[GGA-PBEsol] B diffusion along the (11-21)[1-100] symmetric tilt grain boundary in hcp Ru (remark: the same calculation in r2SCAN missed its lab check): Em(B_i) along [1-100] = 1.18 eV, Em(B_i) along [11-2-6] = 1.39 eV
[RPBE] B diffusion along the coincidence interface of Rh(111) with Ta-terminated WC-type TaN(0001), matched at 16:13 surface cells, rotated by 13.9°, TaN strained by 1.5% and 1.5% (remark: the same calculation in r2SCAN missed its lab check; an idealized interface): Em(B_i) along [-101] = 1.76 eV, Em(B_i) along [1-21] = 1.76 eV